{"compound": "orthorhombic bismuth ferrite", "observed": "BiFeO3 (perovskite): saturation moment per atom = 0.01 μB (in a saturating field, 5 K, weak ferromagnetism of canted antiferromagnet, epitaxial film, SQUID magnetometry)", "method": "HSE06 hybrid DFT", "remark": "not the ground state", "magnetic moment [μB per atom]": 1.00}
{"compound": "BaSr8Ca4", "system": "(100)-cut slab, thickness t ≈ 7 Å (ordered-cell indices), Eu substitution at the outermost Ca sites", "method": "EV93", "magnetic moment [μB per atom]": 1.23}